{"compound": "chalcopyrite zinc germanium arsenide", "system": "neutral Vac_Zn defect, 32-atom cell, from the pure elements", "method": "PBEsol", "remark": "doubtful: it includes the strain energy of another functional's geometry", "energy of formation [eV]": 2.26}
{"compound": "CGe2Si5", "space_group": "R3m", "system": "As substituting for Ge (site 2 of 2), 1 in 8", "method": "PBE", "density of states within about 0.4 eV of the Fermi energy [states/eV per atom]": 0.115}
{"compound": "manganese aluminum boride MAB phase(100)", "system": "5.7 Å film", "method": "PBEsol", "average distance from each atom to its closest neighbor [Å]": 1.991, "slab thickness between the outermost nuclei [Å]": 4.474, "minimum distance between any two atoms [Å]": 1.731}
{"compound": "Fe3CoPdNi", "space_group": "Cm", "system": "(010) surface, 3.6 Å film", "method": "EAM (force field)", "surface formation energy [J m⁻²]": 1.75}
{"compound": "Ge2SbScTe5", "space_group": "P3m1", "method": "rev-vdW-DF2", "unit cell dimension a [Å]": 4.215, "c lattice constant [Å]": 17.08}
{"compound": "MoB2", "space_group": "P63/mmc", "method": "LDA", "remark": "doubtful: it includes the strain energy of another functional's geometry", "E_form [eV atom⁻¹]": -0.38, "expt.": "MoB2 (hexagonal, P6/mmm): formation enthalpy = -96.2 kJ/mol (298 K)"}
{"compound": "MoS2Te2W", "system": "nanosheet", "method": "HSEsol", "calculated energy gap [eV]": 0.00}
{"compound": "HfO6SnSr2", "space_group": "I4/m", "system": "Pb_Sn defect, 1 in 4", "method": "PBE", "calculated widest gap in the density of states around E_F [eV]": 3.048, "calculated HOMO-LUMO energy gap ΔE_HL [eV]": 3.048}